First-principles data

When MgRhGa (space group P31m) is calculated with HSE06 hybrid DFT, the density of states within about 0.4 eV of the Fermi level is 0.303 states/eV per atom. When NbV5C4 (space group P4/m) is calculated with DFT (PBEsol), the density of states within about 0.4 eV of the Fermi level is 0.544 states/eV per atom, the Young's modulus (Hill average) is 413.6 GPa, the highest zone-centre vibration of the computed cell is 629.1 cm⁻¹ and the energy of mixing from Nb3C2 and V3C2 in the P4/mbm structure is 97.80 meV/atom. When W_Nb in NbAu2 (space group I4/mmm) (1 in 9) is calculated with HSE06 hybrid DFT, the density of states within about 0.4 eV of the Fermi level is 0.529 states/eV per atom. We ran mBEEF on W substituting for Sn in A15 Mo3Sn (space group Pm-3n) (1 in 8) and found that its density of states within about 0.4 eV of the Fermi level is 0.637 states/eV per atom. We ran HSE06 hybrid DFT on Au3Cu2Ge (space group P4/mmm) and found that its density of states within about 0.4 eV of the Fermi level is 0.279 states/eV per atom. When Ni7Ge (space group P-6m2) is calculated with DFT (PBEsol), the density of states within about 0.4 eV of the Fermi level is 1.399 states/eV per atom, the spin polarisation near the Fermi level is -37.42 % and the largest spin moment on one atom is 0.560 μB. When Sn_In in PdZnIn4 (space group P4/mmm) (1 in 16) is calculated with optB88-vdW, the density of states within about 0.4 eV of the Fermi level is 0.348 states/eV per atom. We ran r2SCAN meta-GGA on Pt7Ag5 (space group C2/m) and found that its density of states within about 0.4 eV of the Fermi level is 0.576 states/eV per atom. We ran r2SCAN meta-GGA on Au_Pt (site 2 of 3) in tetragonal Pt3Al (space group P4/mbm) (1 in 24) and found that its density of states within about 0.4 eV of the Fermi level is 0.476 states/eV per atom. We ran r2SCAN meta-GGA on Si_Ga in Mg5GaSn (space group P4/mmm) (1 in 8) (remark: doubtful) and found that its density of states within about 0.4 eV of the Fermi level is 0.248 states/eV per atom. When Sc_Hf (13-fold site) in Hf5Te4 (space group I4/m) (1 in 15) is calculated with DFT (PBEsol), the density of states within about 0.4 eV of the Fermi level is 0.589 states/eV per atom. When As_Ti in 1T-titanium diselenide (1 in 9) is calculated with r2SCAN+rVV10, the density of states within about 0.4 eV of the Fermi level is 0.247 states/eV per atom. When La8P3Se5 (space group R-3m) is calculated with HSE06 hybrid DFT, the density of states within about 0.4 eV of the Fermi level is 0.341 states/eV per atom. We ran DFT (PBEsol) on Zr2Co6B (space group Fm-3m) and found that its density of states within about 0.4 eV of the Fermi level is 0.842 states/eV per atom, its spin polarisation near the Fermi level is -20.81 % and its largest spin moment on one atom is 0.442 μB. We ran HSE12s on a neutral Pd vacancy in Ta2PdSe6 (space group C2/m) (45-atom cell) and found that its density of states within about 0.4 eV of the Fermi level is 0.197 states/eV per atom. We ran optB86b-vdW on ZrGe2 (zirconium digermanide) (space group P6_222) and found that its density of states within about 0.4 eV of the Fermi level is 0.455 states/eV per atom. We ran r2SCAN meta-GGA on neutral V_Al (site 4 of 4) in TiAl7 (space group C2/m) (32-atom cell) and found that its density of states within about 0.4 eV of the Fermi level is 0.486 states/eV per atom. We ran r2SCAN-L on Ti7Sn4 (space group R-3m) and found that its density of states within about 0.4 eV of the Fermi level is 1.040 states/eV per atom. When In_Sn in BaAu2Sn (space group P6_3/mmc) (1 in 8) is calculated with r2SCAN+SOC, the density of states within about 0.4 eV of the Fermi level is 0.466 states/eV per atom. When Co4Ni3Cu3 (space group P3m1) is calculated with HSEsol, the density of states within about 0.4 eV of the Fermi level is 0.402 states/eV per atom, the spin polarisation near the Fermi level is -45.74 % and the largest spin moment on one atom is 2.139 μB. We ran DFT-LDA on Y2NiGe6 (space group Pm) and found that its density of states within about 0.4 eV of the Fermi level is 0.288 states/eV per atom. We ran r2SCAN+SOC on Sb_As in InB2P2As (space group P3m1) (1 in 4) and found that its density of states within about 0.4 eV of the Fermi level is 0.122 states/eV per atom. When Al_Ge (site 1 of 4) in ordered Zr2.5Ti2.5Ge3 (space group Amm2) (1 in 12) is calculated with HSE06 hybrid DFT, the density of states within about 0.4 eV of the Fermi level is 0.403 states/eV per atom. We ran DFT (PBEsol) on a neutral Y-on-In antisite in YNi2In (space group P63/mmc) (32-atom cell) and found that its density of states within about 0.4 eV of the Fermi level is 0.672 states/eV per atom. When Zn_Mn (next to 4 Co and 4 Mn) in inverse Heusler Mn2CoGa (1 in 16) is calculated with DFT (PBEsol) (remark: doubtful), the density of states within about 0.4 eV of the Fermi level is 0.609 states/eV per atom, the spin polarisation near the Fermi level is 47.98 %, the net spin moment of the cell is 11.15 μB and the largest spin moment on one atom is 2.627 μB. When Ta substituting for Ti in MgTiPd (space group P4/nmm) (1 in 8) is calculated with v2-sregTM, the density of states within about 0.4 eV of the Fermi level is 0.566 states/eV per atom. We ran DFT (PBEsol) on Sn_Al in LuIrAl (space group P-62m) (11.1% Sn) and found that its density of states within about 0.4 eV of the Fermi level is 0.528 states/eV per atom. We ran DFT-LDA on Si_C (site 2 of 2) in Sc8C4N (space group R-3m) (25% Si) (remark: doubtful: the average over energy may be far from the value at the Fermi level itself, and can even change the other way) and found that its density of states within about 0.4 eV of the Fermi level is 0.698 states/eV per atom. When Hf substituting for Zr in Zr4Ru7Si6 (space group Im-3m) (1 in 8) is calculated with OFR2, the density of states within about 0.4 eV of the Fermi level is 0.641 states/eV per atom. When a neutral Ga vacancy in TiRhPdGa (space group I-4m2) (32-atom cell) is calculated with r2SCAN meta-GGA (remark: doubtful: the average over energy may be far from the value at the Fermi level itself, and can even change the other way), the density of states within about 0.4 eV of the Fermi level is 0.430 states/eV per atom. We ran r2SCAN meta-GGA on S substituting for N (next to 3 Nb and 3 Ti) in ZrTiNb2N4 (space group P3m1) (1 in 16) and found that its density of states within about 0.4 eV of the Fermi level is 0.298 states/eV per atom. When neutral V_In in YPd9In2 (space group P4/mmm) (24-atom cell) is calculated with vdW-DF2, the density of states within about 0.4 eV of the Fermi level is 0.815 states/eV per atom.